Calculated properties

Pb2SnBr6 (R-3m, rhombohedral), gallium atom occupying a tin lattice site, substitution level 1/4 by DD-r2SCANH => theoretical electronic gap between occupied and empty levels 1.495 eV, cell spin magnetic moment 1 μ_B, largest on-site spin moment 0.408 μ_B
Mg7CuO8 (P4/mmm, tetragonal), neutral missing magnesium atom (site 2 of 4), relative to the pure elements, supercell of 64 atoms by hybrid DFT (HSE06) (remark: doubtful: it includes the strain energy of another functional's geometry) => formation energy 7.20 eV
YClBr2 (C2/m, monoclinic), isolated sheet, thickness 1 layer by HSE06+D3(BJ) => IP 8.45 eV
NbW2Mo (Fm-3m, cubic) by hybrid DFT (HSE06) => formation energy -0.05 eV atom⁻¹
ordered HfSTe0.5Se0.5, isolated sheet by DFT-PBEsol (remark: doubtful: the gap is so narrow that the bands may be inverted) => direction-averaged hole mass mh (harmonic mean) 0.238 m₀
LaYRu2Zn (Imm2, orthorhombic), neutral ruthenium antisite on the lanthanum site, calculated in a cell of 30 atoms by DFT (r2SCAN) => density of states within about 0.4 eV of the Fermi energy 0.702 states/eV per atom
MgIr3 (I4/mmm, tetragonal), neutral hydrogen in an interstitial position, calculated in a cell of 32 atoms by hybrid DFT (HSE06) => density of states within about 0.4 eV of the Fermi energy 0.469 states/eV per atom
Sr2MgIr4Sb3 (P-4m2, tetragonal), neutral magnesium antisite on the antimony site (4-fold site), calculated in a cell of 30 atoms by hybrid DFT (HSE06) => density of states within about 0.4 eV of the Fermi energy 0.331 states/eV per atom
Ti3Ag (P4/nmm), Au substituting for Ag, 1 in 8 by DFT (r2SCAN) => density of states within about 0.4 eV of the Fermi energy 1.095 states/eV per atom
PdAl (P213), V substituting for Pd, 6.25% V by DFT-PBEsol => density of states within about 0.4 eV of the Fermi energy 0.308 states/eV per atom, spin polarisation of the electronic states near the Fermi level 14.76 %, cell spin magnetic moment 2.669 μ_B, largest on-site spin moment 2.006 μ_B
In2Ga4PAs5 (P3m1, trigonal) by DFT (LDA) => theoretical electronic gap between occupied and empty levels 0.000 eV
K2PuCl6 (C2/m), (110) surface, 11.7 Å film by DFT-PBEsol (remark: doubtful: the cells may differ in a second way, such as a distortion that only some of them made, so their differences needn't come from the stated change) => IP 5.94 eV
Au9AgIn2 (P4/mmm, tetragonal), neutral missing gold atom (site 4 of 4), calculated in a cell of 24 atoms by DFT-PBEsol => density of states within about 0.4 eV of the Fermi energy 0.319 states/eV per atom
arsenic (P-3m1, trigonal), neutral arsenic interstitial, relative to the pure elements, supercell of 36 atoms by PET-OMat-S+D3(BJ) (machine-learned potential) (remark: doubtful: it relaxed to a cell whose proportions differ from the given one's by over 8%) => formation energy 1.76 eV
Ta3IrRh2 (P4/mmm, tetragonal) by DFT (r2SCAN) => a-axis lattice constant 2.862 angstrom, unit-cell parameter c 11.49 angstrom, ρ 16.59 g/cm³, mean distance to the closest neighbouring atom 2.784 angstrom, minimum distance between any two atoms 2.777 angstrom
Zr2Mo2C3 (R3m, rhombohedral), (11-20) surface plane, 4.7 Å thick layer by r2SCAN+SOC (remark: doubtful: it includes the strain energy of another functional's geometry) => specific surface energy 2.51 J/m²
FeGe5N6O3 (P1, triclinic), dopants on nearby sites by r2SCAN+rVV10 => cell spin magnetic moment 8 μ_B, largest on-site spin moment 3.459 μ_B
Hf3Nb6Al5Hg (Pmc21, orthorhombic), dopants far apart by OFR2 => density of states within about 0.4 eV of the Fermi energy 0.750 states/eV per atom
In5Ga2P4As3 (Cm), neutral As vacancy (next to 1 Ga and 3 In), 42-atom cell, from the pure elements by SevenNet-l3i5 (machine-learned potential) => formation energy 1.98 eV
HfNb2Ge, (001) slab, approximately 8 Å thick, indexed in the ordered unit cell, with V on the outermost Nb sites by HSE12s => theoretical band gap 0.00 eV
ordered In0.75Ga0.25Sb (Pmm2, orthorhombic), neutral missing antimony atom (next to 1 Ga and 3 In), calculated in a cell of 32 atoms by DFT (r2SCAN) => average outward displacement of the defect's nearest neighbors -0.301 angstrom, largest displacement magnitude among host-lattice atoms 0.673 angstrom
CsYMnBr6 (P312, trigonal), (11-20) surface plane, 14.0 Å thick layer by DFT-PBEsol => E_vac − E_CBM 3.79 eV
ZrS2Br2, neutral missing zirconium atom in a sheet, calculated in a cell of 30 atoms by hybrid DFT (HSE06) => theoretical widest DOS gap near the Fermi level EF 2.285 eV, theoretical electronic gap between occupied and empty levels 0.257 eV
ordered Ta0.5Nb0.5As (Pc, monoclinic) by DFT (r2SCAN) => average volume per atom 17.5 Å³/atom
potassium hexafluoropalladate(IV) (P-3m1, trigonal), neutral missing fluorine atom, relative to the pure elements, supercell of 27 atoms by DFT (r2SCAN) => formation energy 2.82 eV
Sc2CoSiGe (C2/m, monoclinic), (010) surface plane, 7.9 Å thick layer by r2SCAN+rVV10 => specific surface energy 2.29 J/m²
ordered SnSTe0.5Se0.5 (Pmc21, orthorhombic) by TASK => E_onset (α = 10 μm⁻¹) 2.243 eV, optical reflectivity at a wavelength of 589 nm 27.86 %, RI at 589 nm 3.192, extinction coefficient at 589 nm 0.353, RI at 193 nm 2.382, extinction coefficient at 193 nm 2.266
MnNiZnCd5 (Amm2, orthorhombic) by PET-OMat-S (machine-learned potential) => formation energy 0.09 eV atom⁻¹
Co5Ni2Al5 (C2, monoclinic), neutral cobalt antisite on the aluminum site (next to 8 Al, 2 Co and 2 Ni), relative to the pure elements, supercell of 36 atoms by PET-OMat-S (machine-learned potential) => formation energy -0.48 eV
BaSr2Ca3 (P4/mmm, tetragonal), magnesium atom occupying a strontium lattice site, substitution level 1/8 by rev-vdW-DF2 => density of states within about 0.4 eV of the Fermi energy 1.442 states/eV per atom
K5HBr4 (I4/mmm, tetragonal), cesium atom occupying a potassium lattice site (next to 6 Br), substitution level 1/15 by DFT (r2SCAN) => substitution energy E_sub 0.25 eV
ordered AlP0.75As0.25 (P3m1, trigonal), (11-20) surface plane, 7.8 Å thick layer by DFT (LDA) (remark: doubtful: it includes the strain energy of another functional's geometry) => specific surface energy 0.92 J/m²